First-principles data

1. hexagonal GaN (P63mc) with Sb substituting for 6.25% of the N atoms (2.7×10²¹ cm⁻³), non-SOC calculation, ordered array of neutral impurities, host at its undoped r2SCAN lattice constants: TASK on r²SCAN geometries (remark: not checked against measurements; the valence band edge is ill-defined) calculated mean energy of the third-lowest impurity band in the gap (above the valence band edge) 1.59 eV, calculated bottom of the third-lowest impurity band in the gap (above the valence band edge) 0.73 eV, calculated top of the third-lowest impurity band in the gap (above the valence band edge) 2.25 eV, filling of the third-lowest impurity band in the gap 100 %, share on Sb of the third-lowest impurity band in the gap 42 %, share on Sb's neighbors of the third-lowest impurity band in the gap 22 %